DFT results

| Formula | Symmetry | Functional | Result | lab value |
|---|---|---|---|---|
| Cs2(HF)(HF2)Cl | Fmm2, orthorhombic | r2SCAN shifted to the HSE06 gap | refractive index at long wavelengths 1.50; electronic permittivity 2.26; refractive index at 589 nm 1.51; birefringence at long wavelengths 0.024; birefringence at 589 nm 0.024; Abbe number 67 | - |
| Rb6CrF12 (rubidium chromium fluoride) | P-1, triclinic | r2SCAN shifted to the HSE06 gap | refractive index at long wavelengths 1.47; electronic permittivity 2.15; refractive index at 589 nm 1.49; birefringence at long wavelengths 0.084; birefringence at 589 nm 0.103; onset of direct absorption at 1 per μm 2.94 eV | - |
| Ca3Ga2Ge4O14 | C2, monoclinic | r2SCAN shifted to the HSE06 gap | refractive index at long wavelengths 1.78; electronic permittivity 3.17; refractive index at 589 nm 1.80; birefringence at long wavelengths 0.044; birefringence at 589 nm 0.045; Abbe number 50 | Ca3Ga2Ge4O14 (P321): refractive index 1.7996 (at 589 nm, middle principal value) |
| BaCeAgSe2S | Cmcm, orthorhombic | r2SCAN+rVV10 shifted to the HSE06 gap | refractive index at long wavelengths 2.36; electronic permittivity 5.57; refractive index at 589 nm 2.46; birefringence at long wavelengths 0.051; birefringence at 589 nm 0.061; onset of direct absorption at 1 per μm 2.62 eV | - |
| Ba5Se4S | Immm, orthorhombic | r2SCAN+rVV10 shifted to the HSE06 gap | refractive index at long wavelengths 2.17; electronic permittivity 4.73; refractive index at 589 nm 2.30; birefringence at long wavelengths 0.001; birefringence at 589 nm 0.001; Abbe number 11 | - |
| Tl2BaCr2O8 (thallium barium chromium oxide) | R-3m, rhombohedral | r2SCAN shifted to the HSE06 gap | refractive index at long wavelengths 2.19; electronic permittivity 4.81; refractive index at 589 nm 2.30; birefringence at long wavelengths 0.024; birefringence at 589 nm 0.043; Abbe number 14 | - |
| Li2EuYF8 (lithium europium yttrium fluoride) | I-4, tetragonal | r2SCAN shifted to the HSE06 gap | refractive index at long wavelengths 1.45; electronic permittivity 2.09; refractive index at 589 nm 1.45; birefringence at long wavelengths 0.015; birefringence at 589 nm 0.015; Abbe number 130 | - |
| Fe2Nb2O7 (iron niobium oxide) | C2/m, monoclinic | r2SCAN+U shifted to the HSE06 gap | refractive index at long wavelengths 2.06; electronic permittivity 4.26; refractive index at 589 nm 2.14; birefringence at long wavelengths 0.077; birefringence at 589 nm 0.101; onset of direct absorption at 1 per μm 2.63 eV | - |
| TlCdMoF6 (thallium cadmium molybdenum fluoride) | P-31c, trigonal | r2SCAN+U shifted to the HSE06 gap | refractive index at long wavelengths 1.62; electronic permittivity 2.63; refractive index at 589 nm 1.65; birefringence at long wavelengths 0.021; birefringence at 589 nm 0.022; Abbe number 31 | - |
| NiScON | P4/mmm | r2SCAN shifted to the HSE06 gap | refractive index at long wavelengths 2.65; electronic permittivity 7.03; refractive index at 589 nm 2.89; birefringence at long wavelengths 0.083; birefringence at 589 nm 0.171; onset of direct absorption at 1 per μm 2.52 eV | - |
| Ba3Sc2WO9 (barium scandium tungsten oxide) | P-3m1, trigonal | r2SCAN shifted to the HSE06 gap | refractive index at long wavelengths 2.10; electronic permittivity 4.42; refractive index at 589 nm 2.16; birefringence at long wavelengths 0.007; birefringence at 589 nm 0.007; Abbe number 27 | - |
| CeHfGe2O8 | I-4m2 | r2SCAN shifted to the HSE06 gap | refractive index at long wavelengths 2.00; electronic permittivity 4.00; refractive index at 589 nm 2.06; birefringence at long wavelengths 0.033; birefringence at 589 nm 0.028; Abbe number 22 | - |
| MgCo2F6 (magnesium cobalt fluoride) | R3, rhombohedral | r2SCAN+U shifted to the HSE06 gap | refractive index at long wavelengths 1.47; electronic permittivity 2.15; refractive index at 589 nm 1.47; birefringence at long wavelengths 0.003; birefringence at 589 nm 0.003; Abbe number 76 | - |
| Bi4V2O11 (bismuth vanadium oxide) | Cm, monoclinic | r2SCAN shifted to the HSE06 gap | refractive index at long wavelengths 2.32; electronic permittivity 5.40; refractive index at 589 nm 2.42; birefringence at long wavelengths 0.033; birefringence at 589 nm 0.037; Abbe number 19 | Bi2VO5.5 (alloy): refractive index 2.4 (film, at 532 nm) |
| CsBaUO4 (cesium barium uranium oxide) | I4mm, tetragonal | r2SCAN+U shifted to the HSE06 gap | refractive index at long wavelengths 1.93; electronic permittivity 3.71; refractive index at 589 nm 1.96; birefringence at long wavelengths 0.094; birefringence at 589 nm 0.098; Abbe number 36 | - |
| FrAl(SO4)2 | P-3, trigonal | r2SCAN shifted to the HSE06 gap | refractive index at long wavelengths 1.58; electronic permittivity 2.50; refractive index at 589 nm 1.59; birefringence at long wavelengths 0.005; birefringence at 589 nm 0.005; Abbe number 86 | - |
| NaCuInBr6 (sodium copper indium bromide) | C2, monoclinic | r2SCAN+rVV10 shifted to the HSE06 gap | refractive index at long wavelengths 2.00; electronic permittivity 4.00; refractive index at 589 nm 2.07; birefringence at long wavelengths 0.121; birefringence at 589 nm 0.310; onset of direct absorption at 1 per μm 1.98 eV | - |
| Pr2ThS5 (praseodymium thorium sulfide) | Pnma, orthorhombic | r2SCAN shifted to the HSE06 gap | refractive index at long wavelengths 2.65; electronic permittivity 7.02; refractive index at 589 nm 2.83; birefringence at long wavelengths 0.040; birefringence at 589 nm 0.052; onset of direct absorption at 1 per μm 2.76 eV | - |
| Sr2LuUO6 | Fm-3m | r2SCAN+U shifted to the HSE06 gap | refractive index at long wavelengths 1.98; electronic permittivity 3.91; refractive index at 589 nm 2.02; Abbe number 32; onset of direct absorption at 1 per μm 5.02 eV; calculated onset above band gap 1.28 eV | - |
| Rb2SiSe4 | C2/m, monoclinic | r2SCAN+rVV10 shifted to the HSE06 gap | refractive index at long wavelengths 2.15; electronic permittivity 4.62; refractive index at 589 nm 2.29; birefringence at long wavelengths 0.364; birefringence at 589 nm 0.483; onset of direct absorption at 1 per μm 3.12 eV | - |
| NaPb2AcSe4 (sodium lead actinium selenide) | I4/mmm, tetragonal | r2SCAN shifted to the HSE06 gap+SOC | refractive index at long wavelengths 3.55; electronic permittivity 12.6; refractive index at 589 nm 3.99; birefringence at long wavelengths 0.127; birefringence at 589 nm 0.086; onset of direct absorption at 1 per μm 0.59 eV | - |
| C14H10BrNS | P-1, triclinic | r2SCAN+rVV10 shifted to the HSE06 gap | refractive index at long wavelengths 1.89; electronic permittivity 3.56; refractive index at 589 nm 1.95; birefringence at long wavelengths 0.199; birefringence at 589 nm 0.230; Abbe number 19 | - |
| Ag2Ti2P2S11 | Pnma, orthorhombic | r2SCAN+rVV10 shifted to the HSE06 gap | refractive index at long wavelengths 2.69; electronic permittivity 7.22; refractive index at 589 nm 3.01; birefringence at long wavelengths 0.120; birefringence at 589 nm 0.274; onset of direct absorption at 1 per μm 2.21 eV | - |
| InSbF4 | P21/c, monoclinic | r2SCAN+rVV10 shifted to the HSE06 gap | refractive index at long wavelengths 1.89; electronic permittivity 3.58; refractive index at 589 nm 1.97; birefringence at long wavelengths 0.109; birefringence at 589 nm 0.143; Abbe number 15 | - |
| FrSr2Ta3O10 (francium strontium tantalum oxide) | P4/mmm, tetragonal | r2SCAN shifted to the HSE06 gap | refractive index at long wavelengths 1.97; electronic permittivity 3.87; refractive index at 589 nm 2.01; birefringence at long wavelengths 0.055; birefringence at 589 nm 0.054; Abbe number 35 | - |
| Gd2TeS2 | P-3m1, trigonal | r2SCAN+rVV10 shifted to the HSE06 gap | refractive index at long wavelengths 2.66; electronic permittivity 7.08; refractive index at 589 nm 2.89; birefringence at long wavelengths 0.030; birefringence at 589 nm 0.050; onset of direct absorption at 1 per μm 2.76 eV | - |
| Rb2KUTe4 (rubidium potassium uranium telluride) | P2/m, monoclinic | r2SCAN+rVV10 shifted to the HSE06 gap | refractive index at long wavelengths 2.55; electronic permittivity 6.49; refractive index at 589 nm 2.61; birefringence at long wavelengths 0.398; birefringence at 589 nm 0.861; onset of direct absorption at 1 per μm 1.09 eV | - |
| Cd4OS3 | Pmn21, orthorhombic | r2SCAN shifted to the HSE06 gap | refractive index at long wavelengths 2.29; electronic permittivity 5.25; refractive index at 589 nm 2.52; birefringence at long wavelengths 0.024; birefringence at 589 nm 0.094; onset of direct absorption at 1 per μm 1.83 eV | - |
| Hg3BeTe4 (mercury beryllium telluride) | I-42m, tetragonal | r2SCAN+rVV10 shifted to the HSE06 gap | refractive index at long wavelengths 3.24; electronic permittivity 10.5; refractive index at 589 nm 3.92; birefringence at long wavelengths 0.071; birefringence at 589 nm 0.117; onset of direct absorption at 1 per μm 0.92 eV | - |
| PbCl2-type BaI2 | - | r2SCAN shifted to the HSE06 gap+SOC | refractive index at long wavelengths 2.04; electronic permittivity 4.18; refractive index at 589 nm 2.11; birefringence at long wavelengths 0.012; birefringence at 589 nm 0.013; Abbe number 22 | - |
| RbHTeOF4 | C2/c | r2SCAN shifted to the HSE06 gap | refractive index at long wavelengths 1.55; electronic permittivity 2.39; refractive index at 589 nm 1.56; birefringence at long wavelengths 0.039; birefringence at 589 nm 0.042; Abbe number 48 | - |
| Rb4NpPu3S8 | R-3m | r2SCAN+rVV10 shifted to the HSE06 gap | refractive index at long wavelengths 2.34; electronic permittivity 5.47; refractive index at 589 nm 2.31; birefringence at long wavelengths 0.333; birefringence at 589 nm 0.176; onset of direct absorption at 1 per μm 1.73 eV | - |